Computed values

Within GGA-PBEsol, a 6-atom Ta cluster on Cu(111) (lowest form found, unreacted with the surface) (remark: the same calculation in r2SCAN+rVV10 missed its lab check; a larger cell may hold a lower, longer shape) is found to have a binding energy per atom against isolated adatoms (positive if bound) of 2.53 eV, an energy to detach one atom as an isolated adatom of 3.18 eV, an energy per atom relative to the bulk metal of 1.82 eV, a binding energy per atom against free atoms (positive if bound) of 7.11 eV and an energy to split into adsorbed clusters of 4 and 2 atoms of 3.46 eV. Within HSE06+D3(BJ)//r2SCAN+rVV10, a 2-atom Ir cluster on chlorinated monoclinic HfO2(-111), with 2.3 terminal Cl and 6.9 bridging Cl per nm² (lowest-energy motif found, surface reactions not excluded) (remark: the same calculation in r2SCAN+rVV10 missed its lab check; may include a change of the surface itself; it reacts with the surface, and a lower structure may well be missing) is found to have a binding energy per atom against isolated adatoms (positive if bound) of 0.61 eV and a binding energy per atom against free atoms (positive if bound) of 4.44 eV.